Q: What does r2SCAN+rVV10 give for Er2MgS4 in Fd-3m?
A: The energy of formation is -2.21 eV/atom.

Q: What does HSE06 give for In₅La₃O₁₂ in Ia-3d (without spin polarization)?
A: The energy of formation is -2.33 eV/atom.